Simulation summary

- Au3W in Fm-3m, no. 225: MACE-MPA-0 (machine-learned potential) (remark: doubtful: the cell and its end members may not have kept one structure) ΔH_mix from the Im-3m end members W and Au 519.4 meV/atom